{"compound": "SrAsH", "space_group": "R3m", "system": "neutral H vacancy, 48-atom cell", "method": "DFT (PBEsol)", "remark": "doubtful", "total spin moment m_s of the cell [μ_B]": 0.483, "largest single-site spin moment (m_max) [μ_B]": 0.155}